Computed values

[r²SCAN+rVV10] initially bare Au(100), after adsorbing 0.7 H per nm², 1.34 nm² cell (remark: from a provisional projection): mean H-Au ICOHP (added H bonded to 2 Au) = -2.06 eV, mean H-Au bond order ICOBI (added H bonded to 2 Au) = 0.29
[detailed balance with unit sticking on optB88-vdW//rev-vdW-DF2] AlH3(N(CH3)3) on the Al/Ru-terminated RuAl(110) surface (remark: the same calculation in rev-vdW-DF2 missed its lab check on binding energies): log10 of the desorption rate constant in s⁻¹ (200 °C) = -20.4, log10 of the desorption rate constant in s⁻¹ (300 °C) = -13.9, log10 of the desorption rate constant in s⁻¹ (400 °C) = -9.4
[r2SCAN] amorphous InGaZnO4 of low density (5.24 g/cm³), O atom (bonded to 2 Ga and 1 Zn; 3.59 Å from the defect) at an O vacancy with one H 2.5 Å away (charge -1; as H on metal; the missing O was bonded to 1 In and 2 Zn; the metals nearest to the vacant site are Zn at 1.2 Å, In at 1.9 Å, Zn at 2.8 Å, Ga at 3.1 Å and Ga at 3.4 Å) (remark: such values missed their lab check; a learned potential made the glass; metals trap two of the electrons, and in HSE06 such forms are almost never as stable as charge +1): quadrupole coupling C_Q of ¹⁷O = 5.32 MHz, field-gradient asymmetry η = 0.13
[r2SCAN] Ge, nearest-neighbor Sn_{Ge}–N_{Ge} pair, at the measured lattice, charge +1, C3v symmetry, local vibrational mode: the 2nd highest of 2, 2-fold degenerate: harmonic wavenumber = 399 cm-1, harmonic wavenumber (64-site cell, one k-point) = 403 cm-1, harmonic wavenumber (¹⁵N in place of ¹⁴N at the defect's N) = 387 cm-1